HSE06 on r²SCAN geometries predicts that an O atom (bonded to 2 In and 1 Ga; 2.90 Å from the defect) at interstitial H (charge +1; as a hydroxyl; nearest metals Ga at 2.5 Å, In at 2.7 Å, Ga at 2.9 Å, Ga at 3.2 Å and In at 3.2 Å) in amorphous InGaO_x (In/Ga = 3/1) (remark: such values missed their lab check; a learned potential made the glass) has a ¹⁷O QCC (C_Q) of 5.18 MHz.